Calculated properties

Pd2HfSi2 (I4/mmm) was studied in DFT (r2SCAN), where its volume-normalized absorption cross section of a small nanosphere in water (400–700 nm) equals 18 μm²/μm³ and its volume-normalized absorption cross section of a small nanosphere in water (700–1350 nm) equals 7.3 μm²/μm³.
In9Mg3Sr (C2/m) was studied in DFT (r2SCAN), where its volume-normalized absorption cross section of a small nanosphere in water (400–700 nm) equals 6.9 μm²/μm³ and its volume-normalized absorption cross section of a small nanosphere in water (700–1350 nm) equals 2.1 μm²/μm³.
ordered ScGa0.5Al1.5 (Pmm2) was studied in DFT (r2SCAN), where its volume-normalized absorption cross section of a small nanosphere in water (400–700 nm) equals 13 μm²/μm³ and its volume-normalized absorption cross section of a small nanosphere in water (700–1350 nm) equals 4.8 μm²/μm³.
Ta2WMo (P4/mmm) was studied in DFT (r2SCAN), where its volume-normalized absorption cross section of a small nanosphere in water (400–700 nm) equals 14 μm²/μm³ and its volume-normalized absorption cross section of a small nanosphere in water (700–1350 nm) equals 4.2 μm²/μm³.
Within DFT (r2SCAN), BiGa2Hf5 (I4/mcm) is found to have a volume-normalized absorption cross section of a small nanosphere in water (400–700 nm) of 15 μm²/μm³ and a volume-normalized absorption cross section of a small nanosphere in water (700–1350 nm) of 7.3 μm²/μm³.
Ba2IrPt3Sb4 (P-4m2) was studied in DFT (r2SCAN), where its volume-normalized absorption cross section of a small nanosphere in water (400–700 nm) equals 23 μm²/μm³ and its volume-normalized absorption cross section of a small nanosphere in water (700–1350 nm) equals 6.8 μm²/μm³.
Ga4ZnCa5 (P4/mmm) was studied in DFT (r2SCAN), where its volume-normalized absorption cross section of a small nanosphere in water (400–700 nm) equals 27 μm²/μm³ and its volume-normalized absorption cross section of a small nanosphere in water (700–1350 nm) equals 5.2 μm²/μm³.
Rh2Zr2Mg (P4/mbm) was studied in DFT (r2SCAN), where its volume-normalized absorption cross section of a small nanosphere in water (400–700 nm) equals 14 μm²/μm³ and its volume-normalized absorption cross section of a small nanosphere in water (700–1350 nm) equals 6.9 μm²/μm³.
Ti3SiCN (P-3m1) was studied in DFT (r2SCAN), where its volume-normalized absorption cross section of a small nanosphere in water (400–700 nm) equals 16 μm²/μm³ and its volume-normalized absorption cross section of a small nanosphere in water (700–1350 nm) equals 4.2 μm²/μm³.
Within DFT (r2SCAN), WNbTa6 (Cmmm) is found to have a volume-normalized absorption cross section of a small nanosphere in water (400–700 nm) of 16 μm²/μm³ and a volume-normalized absorption cross section of a small nanosphere in water (700–1350 nm) of 5.0 μm²/μm³.
Within DFT (r2SCAN), AuRh4La2Ge3 (P-4m2) is found to have a volume-normalized absorption cross section of a small nanosphere in water (400–700 nm) of 17 μm²/μm³ and a volume-normalized absorption cross section of a small nanosphere in water (700–1350 nm) of 5.7 μm²/μm³.
Within DFT (r2SCAN), La12Ir6Sn (Im-3) is found to have a volume-normalized absorption cross section of a small nanosphere in water (400–700 nm) of 17 μm²/μm³ and a volume-normalized absorption cross section of a small nanosphere in water (700–1350 nm) of 4.5 μm²/μm³.